DFT results

Calculations on a neutral As-on-Te antisite (6-fold site) in a sheet of As2Te3 (35-atom cell) with LDA yield a vacuum work function of 5.1 eV. Calculations on the S_Se (q = 0) defect in SnZrS3Se in Imm2, no. 44 (supercell size: 24 atoms) with r2SCAN0 yield a calculated maximum gap around the Fermi energy of 1.642 eV and a calculated ε(lowest unoccupied) − ε(highest occupied) of 1.642 eV. With PET-OMAD-S (machine-learned potential), we obtain for GaAg2BaGe in P4/nmm, no. 129 an average volume per atom of 22 Å3/atom. With SevenNet-l3i5 (machine-learned potential), we obtain for the V_C (q = 0) defect (next to 6 Hf) in TaHf5C2 in P3m1, no. 156 (32-atom cell, μi = μi(pure element)) a defect formation energy of 2.0 eV. With r²SCAN, we obtain for Zr10Si7 in P-31m, no. 162 an a of 8.101 Å and a length of lattice vector c of 5.664 Å. With r²SCAN, we obtain for the Sn_Sb defect in ordered ScAs0.5Sb0.5 in R-3m, no. 166 (substituted fraction x = 1/7) a DOS within ~0.4 eV of EF of 0.233 states/eV per atom. With PBEsol, we obtain for the Sb_In (q = 0) defect (site 4 of 4) in AlIn2AsSb2 in Pm, no. 6 (24-atom cell, μi = μi(pure element)) a defect formation energy of 1.3 eV. With r2SCAN+rVV10, we obtain for a RuNiLa2O6(010) slab in P21/c, no. 14 (8.5 Å thin film) a magnetic moment per atom of 0.4 μB/atom. Calculations on HfGaAlMgO6 in R3, no. 146 with PBEsol yield a formation energy from the elements of -2.8 eV atom⁻¹. With HISS, we obtain for the (11-20) surface of CsCrSe2 in R-3m (9.6 Å film) a calculated bandgap energy of 1.3 eV. Calculations on AlAg5 in P-3m1, no. 164 with PBEsol yield an average volume per atom of 16 Å3/atom. Calculations on a Pd4PtMg(100) slab in Cmmm, no. 65 (3.9 Å thin film) with PET-OMat-S (machine-learned potential) yield a surface energy per unit area of 1.5 J/m^2. With DD-r2SCANH, we obtain for AgBC4P4 in P-43m a calculated bandgap energy of 5.1 eV. Calculations on the (110) surface of VCrIrSi in F-43m (6.2 Å film) with PBEsol (remark: doubtful) yield a DOS within ~0.2 eV of EF of 0.704 states/eV per atom, a spin polarization around the Fermi energy of -14.84 % and a maximum local spin moment of 2.308 μ_B. With HSE06, we obtain for Cl substituting for O (site 2 of 2) in LaSi2TaO8 in I-4 (1 in 32) a calculated maximum gap around the Fermi energy of 3.121 eV, a calculated ε(lowest unoccupied) − ε(highest occupied) of 1.524 eV, a total magnetization of the cell of 1 μ_B and a maximum local spin moment of 0.395 μ_B. With r2SCAN+D4, we obtain for the V_Cd (q = 0) defect (site 2 of 3) in Cd5Rb2As4 in Cmcm, no. 63 (44-atom cell, μi = μi(pure element)) (remark: doubtful: it includes the strain energy of another functional's geometry) a defect formation energy of 1.5 eV.